DFT results

Q: What does r2SCAN+D3(BJ)-ATM give for Al3NbO7 [Cmcm] (remark: doubtful)?
A: The electron band mass is 1.42 mₑ.

Q: What does CHGNet 0.3.0 (machine-learned potential) give for F6LiRu [P312] (+2% biaxial strain in the (11-20) plane)?
A: The volume is 13.2 A^3/atom.

Q: What does PET-OMAD-S (machine-learned potential) give for K2PtTe2 [Immm]?
A: The volume is 31.8 A^3/atom.

Task: estimate the AM05 result for CoRhScSi2 [I-4m2].
Answer: density of electronic states g(E) within roughly 0.2 eV on either side of the Fermi level 0.472 states/eV per atom

Q: What does PET-OMat-S (machine-learned potential) give for ordered Hf0.5Ti0.5Au [P4mm] (at 5 GPa)?
A: The volume is 17.8 A^3/atom.

Task: estimate the HSE06 result for CsKNaSb [P-3m1] (-1.5% uniaxial strain along [11-20]) (remark: without LO-TO splitting).
Answer: top zone-centre optical mode 151 1/cm

Task: estimate the HISS result for N2Sc2Zr [Immm].
Answer: density of electronic states g(E) within roughly 0.2 eV on either side of the Fermi level 0.385 states/eV per atom

Q: What does r2SCAN+rVV10 give for Cs2Ge2O3 [R-3m]?
A: The formation energy from the elements is -1.56 eV atom⁻¹.